DFT results

PBE0@PBE gives In2GeSiO7 [Cm] a theoretical band-gap energy of 4.96 eV. GFN1-xTB (tight binding) predicts that GaAl2PAs2 [P3m1, no. 156] (+2.25% biaxial strain in the (0001) plane) has a mean atomic volume of 22.7 Å^3/atom. DFT (PBE) gives TiPd5 [F-43m] a formation energy per atom of -0.18 eV/atom. PET-OMat-S (machine-learned potential) predicts that Y2SiWO8 [I-4, no. 82] (+1.5% uniaxial strain along [001], other dimensions held) has a strain energy of 1.736 meV per atom and a uniaxial stress (tension positive) of 3.069 GPa. MACE-MPA-0 (machine-learned potential) predicts that HfZr4CN4 [R-3m] has a bulk elastic modulus of 262 GPa. HSE06@PBE predicts that ordered AgMg0.5Hg0.5AsS3 [P1, no. 1] has a theoretical band-gap energy of 2.37 eV. PET-OMat-S (machine-learned potential) predicts that PdPt2 [P-3m1] (remark: without LO-TO splitting) has an ω_max(Γ) of 184 cm-1. DFT (PBEsol) predicts that IrNi3 intermetallic [Pmm2, no. 25] has a Poisson's ratio from the Hill-averaged bulk and shear moduli of 0.334, a longitudinal sound velocity v_l (polycrystalline) of 5.364 km/s, a v_t (polycrystal) of 2.681 km/s and an elastic-constant Debye temperature T_D of 396.7 K.